Compound & Space group & Case & Theory & Remark & Result \\
\hline
Co2CuAl2 & I4/mmm & - & MACE-MPA-0 (machine-learned potential) & doubtful: it relaxed to a cell whose proportions differ from the given one's by over 8% & volume 12 Å³/atom \\
IrCoGa2 & No. 225 & neutral iridium-on-cobalt antisite defect, 32-atom cell, from the pure elements & PET-OMat-S (machine-learned potential) & - & formation energy -0.1 eV \\
NiZnAs & No. 129 & (001) surface plane, 22.1 Å film & PBEsol & - & density of states within about 0.2 eV of the Fermi level 0.504 states/eV per atom \\
TiIrSi & No. 62 & gold-for-iridium substitution, 1 in 8 & HSE06 & - & density of states within about 0.4 eV of the Fermi level 0.432 states/eV per atom \\
Ba8Ca & No. 139 & (100) surface plane, 12.8 Å film & HSE12s & doubtful: it includes the strain energy of another functional's geometry & surface energy 0.4 J/m2 \\
KHSeO3 & No. 2 & (001) surface plane, 11.7 Å film & HSE06 & - & surface energy 0.1 J/m2 \\
Mn2CoGa & No. 216 & - & LAK & - & density of states within about 0.4 eV of the Fermi level 0.577 states/eV per atom; spin polarisation near the Fermi level -31.51 %; largest spin moment on one atom 3.637 μB \\
ScRhCu2 & I4/mmm & (100) surface, 5.5 Å film & r2SCAN & - & mean distance to the nearest neighbour 2.564 Å; distance between the film's outermost nuclei 3.775 Å; shortest distance between two atoms 2.515 Å \\
ScAsSe & No. 62 & - & LDA & doubtful: it includes the strain energy of another functional's geometry & formation energy -1.3 eV/atom \\
Sr2LaTaO6 & C2/m & - & MS0 & - & hole mass (harmonic mean over directions) 3.439 m_e \\
BaAg4Sb2 & No. 136 & (100) surface plane, 4.2 Å film & HISS & - & density of states within about 0.2 eV of the Fermi level 0.199 states/eV per atom \\
V8Al & No. 139 & - & MACE-MPA-0 (machine-learned potential) & - & lowest optical phonon at the zone centre (negative if imaginary) 127.5 cm⁻¹ \\
CsRbHg3Sn2S8 & P1 & - & r2SCAN & - & elastic Debye temperature 124.7 K \\
Mg3CdZn2Te3S3 & No. 6 & - & HSE06 & - & calculated band gap 1.9 eV \\
Ti5Si3 & No. 193 & cadmium-for-titanium substitution (15-fold site), 1 in 20 & r2SCAN & - & lattice constant a 7.452 Å; lattice constant c 5.145 Å; mean distance from the doped site to its 15 nearest neighbours 3.057 Å; change in volume per atom 0.813 % \\
HfCu4Zn4 & No. 139 & - & PET-MAD-S 1.6 (machine-learned potential) & doubtful: it relaxed to a cell whose proportions differ from the given one's by over 8% & bulk modulus 113 GPa \\